With r2SCAN with semicore states, we obtain for an O atom (bonded to 1 In, 1 Ga and 1 Zn at 1.82 to 2.05 Å) in amorphous phase of In-Ga-Zn-O with 3:2:1 cation stoichiometry (melt-quench model no. 6, without defects) (remark: such values missed their lab check; a learned potential made the glass) a ¹⁷O QCC (C_Q) of 3.20 MHz.
Calculations on an O atom (bonded to 2 Ga and 1 Zn; 3.70 Å from the defect) at an O vacancy with one H 3.9 Å away (charge -1; as H on metal; the missing O was bonded to 2 Ga and 2 Zn; the metals nearest to the vacant site are Ga at 1.4 Å, Ga at 1.7 Å, Ga at 2.1 Å, Ga at 3.0 Å and Ga at 3.6 Å) in amorphous Ga-Zn oxide (Ga:Zn = 5:1) with HSE06 on r2SCAN geometries (remark: such values missed their lab check; a learned potential made the glass; metals trap two of the electrons) yield a ¹⁷O QCC (C_Q) of 5.99 MHz.
With LAK on r2SCAN geometries, we obtain for an O atom (bonded to 4 In; 2.87 Å from the defect) at an O vacancy holding two H (charge 0; as two H on metals; the missing O was bonded to 3 In; nearest metals In at 2.2 Å, In at 2.3 Å, In at 2.4 Å, In at 3.2 Å and In at 3.2 Å) in amorphous In2O3 (remark: such values missed their lab check; a learned potential made the glass) a ¹⁷O QCC (C_Q) of 1.49 MHz.
With HSE06 on r2SCAN geometries, we obtain for an O atom (bonded to 1 Ga and 2 Zn; 3.17 Å from the defect) at interstitial H (charge +1; as a hydroxyl; nearest metals Ga at 2.4 Å, Zn at 2.4 Å, Ga at 3.0 Å, Zn at 3.1 Å and Zn at 3.5 Å) in Ga-Zn-O in the amorphous phase (Ga:Zn at. ratio 1:1) (remark: such values missed their lab check; a learned potential made the glass) a ¹⁷O QCC (C_Q) of 4.57 MHz.
Calculations on an O atom (bonded to 1 In, 1 Ga and 1 Zn; 2.83 Å from the defect) (the higher in coupling of 2 such) at an O vacancy holding two H (charge 0; as two H on metals; the missing O was bonded to 3 In and 1 Ga; nearest metals Ga at 1.9 Å, In at 2.3 Å, In at 2.4 Å, In at 2.8 Å and Zn at 3.3 Å) in low-density a-InGaZnO4 model with ρ = 5.53 g·cm⁻³ with r2SCAN (remark: such values missed their lab check; a learned potential made the glass; includes a lasting rearrangement of the glass; the sign means little, as η is near 1) yield a ¹⁷O QCC (C_Q) of 4.04 MHz and a quadrupolar asymmetry parameter η_Q of 0.96.
Calculations on an O atom (bonded to 1 In and 3 Zn; 3.09 Å from the defect) at interstitial H (charge -1; as a hydroxyl; nearest metals Zn at 2.3 Å, In at 2.5 Å, Ga at 2.8 Å, In at 3.0 Å and Zn at 3.2 Å) in amorphous phase of In-Ga-Zn-O with 5:1:6 cation stoichiometry with LAK on r2SCAN geometries (remark: such values missed their lab check; a learned potential made the glass; it may ionize in a larger cell; metals trap two of the electrons, and in HSE06 such forms are almost never as stable as charge +1; includes a lasting rearrangement of the glass) yield a ¹⁷O QCC (C_Q) of 2.34 MHz.
Calculations on an O atom (bonded to 2 In and 2 Zn; 3.48 Å from the defect) at interstitial H (charge +1; as a hydroxyl; nearest metals Zn at 2.3 Å, Zn at 2.4 Å, Zn at 2.5 Å, In at 2.6 Å and Zn at 2.7 Å) in amorphous In-Zn oxide (In:Zn = 1:2) with r2SCAN (remark: such values missed their lab check; a learned potential made the glass; includes a lasting rearrangement of the glass; the sign means little, as η is near 1) yield a ¹⁷O QCC (C_Q) of 1.39 MHz and a quadrupolar asymmetry parameter η_Q of 0.90.
With r2SCAN with semicore states, we obtain for an O atom (bonded to 1 In and 2 Ga at 1.84 to 2.11 Å) in amorphous In-Ga oxide (In:Ga = 1:2) (defect-free, quenched sample 5) (remark: such values missed their lab check; a learned potential made the glass) a ¹⁷O QCC (C_Q) of 4.36 MHz.
With LAK on r2SCAN geometries, we obtain for an O atom (bonded to 1 Ga and 2 Zn; 3.53 Å from the defect) at an O vacancy holding one H (charge -1; as H on metal; the missing O was bonded to 1 Ga and 3 Zn; nearest metals Zn at 1.9 Å, Zn at 2.0 Å, Ga at 2.1 Å, Zn at 2.7 Å and Ga at 2.8 Å) in amorphous phase of In-Ga-Zn-O with 1:3:6 cation stoichiometry (remark: such values missed their lab check; a learned potential made the glass; metals trap two of the electrons, and in HSE06 such forms are almost never as stable as charge +1) a ¹⁷O QCC (C_Q) of 4.53 MHz.
Calculations on an O atom (bonded to 4 Zn at 1.87 to 2.02 Å) (the lower in coupling of 2 such) in Ga-Zn-O in the amorphous phase (Ga:Zn at. ratio 1:5) (melt-quench model no. 6, without defects) with LAK on r2SCAN geometries (remark: such values missed their lab check; a learned potential made the glass; the sign means little, as η is near 1) yield a ¹⁷O QCC (C_Q) of 2.25 MHz.
With r2SCAN with semicore states, we obtain for an O atom (bonded to 2 In, 1 Ga and 1 Zn at 1.84 to 2.19 Å) in amorphous In-Ga-Zn oxide (In:Ga:Zn = 4:1:1) (defect-free, quenched sample 5) (remark: such values missed their lab check; a learned potential made the glass; the sign means little, as η is near 1) a ¹⁷O QCC (C_Q) of -2.47 MHz.
With LAK on r2SCAN geometries, we obtain for an O atom (bonded to 3 In and 1 Ga at 2.08 to 2.22 Å) in amorphous phase of In-Ga-Zn-O with 2:3:1 cation stoichiometry (melt-quench model no. 7, without defects) (remark: such values missed their lab check; a learned potential made the glass) a ¹⁷O QCC (C_Q) of -1.70 MHz.